SiH4 on bare tetragonal rutile SnO2(110), coverage 0.78 per nm², intact
functional: r2SCAN+rVV10
remark: at best metastable, as a reacted form is lower in r2SCAN+rVV10
shortest bond from adsorbate H to surface Sn: 2.08 Å
largest change in d(Si–H) from the free to the adsorbed molecule: 0.048 Å